Computed values

PBEsol predicts that cubic NaSbF6 (Fm-3m, #225) has a shear modulus (VRH average) of 8.78 GPa, a Hill Young's modulus E_H of 23.17 GPa, an elastic stiffness constant C11 of 52.71 GPa, an elastic stiffness constant C12 of 5.73 GPa and an elastic stiffness constant C44 of 3.89 GPa.
PBEsol gives orthorhombic Cd2MgS2Se (Imm2, #44) a m_e* of 0.15 mₑ.
r²SCAN+D3(BJ) gives tetragonal magnesium cadmium tin oxide MgCdSnO3 (P4mm, #99) a theoretical E_g of 0.00 eV.
HSE06 gives trigonal LiCrPBr (P3m1, #156) (+3% biaxial strain in the (0001) plane) a net magnetization of 0.75 μ_B/atom.
PET-OMat-S (machine-learned potential) gives orthorhombic ordered Sn0.5Ge0.1Si0.4 (Imm2, #44) (-2% biaxial strain in the (001) plane) a total energy per atom referenced to zero strain of 6.608 meV atom⁻¹ and an avg. in-plane stress (+ = tension) of -1.912 GPa.
rSCAN gives rhombohedral BaSiN2 (R3m, #160) a reciprocal of the direction-averaged inverse hole effective mass of 1.727 mₑ.
PBE gives orthorhombic ordered SrHf0.5Ti0.5O3 (Amm2, #38) (-0.75% biaxial strain in the (001) plane) a m_e* of 1.90 mₑ.
PET-MAD-S 1.6+D3(BJ) (machine-learned potential) gives orthorhombic ordered Ga0.75Al0.25Sb (Pmm2, #25) (+0.75% uniaxial strain along [010]) a total energy per atom referenced to zero strain of 0.364 meV atom⁻¹ and a stress along the uniaxial loading direction (positive for tension) of 0.546 GPa.
PBE+U gives orthorhombic sodium gadolinium titanium oxide NaGdTi2O6 (Pmn2_1, #31) a V/N of 11.5 A^3/atom.
PBEsol gives tetragonal ordered NaTa0.5Nb0.5O3 (P4/mmm, #123) (-4.5% biaxial strain in the (001) plane) a total energy per atom referenced to zero strain of 91.40 meV atom⁻¹ and an avg. in-plane stress (+ = tension) of -29.23 GPa.
CHGNet 0.3.0 (machine-learned potential) gives orthorhombic ordered W0.5Mo0.5 (Cmmm, #65) (+1.5% biaxial strain in the (010) plane) (remark: without LO-TO splitting) an ω_max(Γ) of 147 cm^-1.
PBEsol gives chalcopyrite ZnSiAs2 (I-42d, #122) a T_m of 1049 K. Measurements on it find a melting point of 1350 K (approximate).